Calculated properties

Q: What does HSE06 hybrid DFT give for the N_O-v_O complex in m-ZrO2 (charge 0, spin 1/2, on the O site with 4 Zr at a mean 2.21 Å and the O site with 3 Zr at a mean 2.09 Å, about C1 symmetry, nucleus: Zr with 6 O at 2.04 to 2.27 Å, with the most spin) (remark: hardly checked against measurements for such a metal; much of the isotropic part may be the PAW potential's error; the isotropic part is numerically unsure by about 3 MHz; the orbital term is left out, and may be large; the isotropic part lacks core polarization)?
A: The zirconium-91 principal hyperfine coupling (smallest in magnitude) is -63.9 MHz, the A(⁹¹Zr) principal value (middle in magnitude) is -73.0 MHz and the A(⁹¹Zr) principal value (largest in magnitude) is -112 MHz.